Task: estimate the DFT-r2SCAN result for NdPt4Hg (F-43m).
Answer: ΔE_f -0.83 eV per atom

Q: What does DFT-r2SCAN give for Pt8Sb (I4/mmm)?
A: The magnetization M is 0.00 μB per atom.